Computed values

Calculations on an O vacancy with added H near the interface of SiO2 on 4H-SiC(11-20) (0.6 Å into the amorphous SiO2 from interface 1) with HISS (remark: one site in one model; shallow levels aren't counted; the passivant doesn't stay bonded at the defect) yield a trap charge state in equilibrium with E_F at E_v of 4H-SiC of 1 e and a defect charge state with the Fermi level at the conduction band edge of 4H-SiC of -1 e.